Computed values

At the r²SCAN+U level, SrCaCrTiO6 (Pc) shows a formation energy from the elements of -3.03 eV/atom. At the r²SCAN+rVV10 level, a (122)-oriented Mg4Te3S surface (Pmm2) shows a γ_surf of 0.50 J/m^2. According to r2SCAN meta-GGA, MgSc3Si (Cmcm) has a V/N of 22.0 A^3/atom. At the r2SCAN meta-GGA level, CuNi2C2 (P-3m1) shows a theoretical density of 7.41 g/cm³, a ΔE vs. competing phases of 271 meV/atom, a cohesion energy of 5.41 eV/atom and a DOS at EF of 0.38 per eV per atom. According to r²SCAN+rVV10, IrHfSiTe6 (P312) has a formation energy from the elements of -0.34 eV/atom. At the r2SCAN meta-GGA level, Tc2LaLiO6 (R3) shows a V/N of 11.7 A^3/atom. At the r2SCAN meta-GGA level, AlGa2Fe (P42/m) shows a formation energy from the elements of -0.15 eV/atom. According to r²SCAN+U, Ni3Fe2GeO11 (R3m) has a V/N of 10.9 A^3/atom. At the r2SCAN meta-GGA level, Ti2MnNiN4 (Pc) shows a V/N of 9.6 A^3/atom. At the r2SCAN meta-GGA level, Cd2Nb2O6F (Fd-3m) shows a bulk modulus B0 of 139 GPa. According to r²SCAN+rVV10, Mn7As3 (I4/mmm) has a formation energy from the elements of -0.31 eV/atom. At the r2SCAN meta-GGA level, BiO2 (C2/c) shows a theoretical density of 9.31 g/cm³, a ΔE vs. competing phases of 1 meV/atom and a cohesion energy of 3.72 eV/atom. At the r2SCAN meta-GGA level, Ba2MnAlN3 (P21) shows a theoretical density of 5.46 g/cm³, a ΔE vs. competing phases of 200 meV/atom and a cohesion energy of 4.42 eV/atom. According to optB86b-vdW, Ga2GeSi2Te3 (R3m) has a formation energy from the elements of -0.14 eV/atom. At the r2SCAN meta-GGA level, Tc2O3 (R-3c) shows a calculated energy gap of 0.00 eV. At the r2SCAN meta-GGA level, TiZr2N4 (Fd-3m) shows a theoretical density of 5.32 g/cm³, a ΔE vs. competing phases of 147 meV/atom and a cohesion energy of 6.66 eV/atom. According to optB86b-vdW, AlScZnMgSe5 (R3m) has a total magnetic moment per atom of 0.00 μ_B/atom. According to r²SCAN+rVV10, Lu2MnO3CN2 (P-6m2) has a highest magnetic moment on any atom of 3.96 Bohr magnetons, a magnetization of 0.00 T and an E(lowest non-FM order) − E(FM) of -100 meV per magnetic atom. According to r2SCAN meta-GGA, TiSi2N4 (P-3m1) has a total magnetic moment per atom of 0.00 μ_B/atom. At the r2SCAN meta-GGA level, Ru4FeTa3 (Pbam) shows a total magnetic moment per atom of 0.00 μ_B/atom. According to r²SCAN+rVV10, La2Mo2Te5 (P21/m) has a formation energy from the elements of -1.11 eV/atom. According to r2SCAN meta-GGA, VMg4O5 (I4/m) has a formation energy from the elements of -2.81 eV/atom. According to r²SCAN+U, Mn3Fe9O16 (P-4m2) has a highest magnetic moment on any atom of 3.99 Bohr magnetons, a magnetization of 0.79 T and an E(lowest non-FM order) − E(FM) of -154 meV per magnetic atom. At the r2SCAN meta-GGA level, TaFeB (Pnma) shows a theoretical density of 12.31 g/cm³, a ΔE vs. competing phases of 35 meV/atom, a cohesion energy of 6.83 eV/atom and a DOS at EF of 0.23 per eV per atom.